DFT results

When Cu₂HgSiTe₂S₂ (C2, No. 5) is calculated with r2SCAN+rVV10, the magnetic moment is 0.0 μB/atom.
We ran r2SCAN+rVV10 on LaNdTe3 (Pnma) (remark: 4f moments left out) and found that its magnetic moment is 0.0 μB/atom.
We ran r2SCANh on kesterite-type copper zinc silicon sulfide and found that its magnetic moment is 0.0 μB/atom.
When Zr₃MnOs₂ (P3̄m1, No. 164) is calculated with DFT (r2SCAN), the magnetic moment is 0.0 μB/atom.
We ran DFT (r2SCAN) on Zr₃AlN (Pm3̄m, No. 221) and found that its magnetic moment is 0.0 μB/atom.
When Bi4Te2Se (P-3m1) is calculated with r2SCAN+D4, the magnetic moment is 0.0 μB/atom.
When AgMgGaTe₃ (Cm, No. 8) is calculated with r2SCAN+rVV10, the magnetic moment is 0.0 μB/atom.
When Y₄Al₄O₁₁ (P1, No. 1) is calculated with r2SCAN+rVV10, the magnetic moment is 0.0 μB/atom.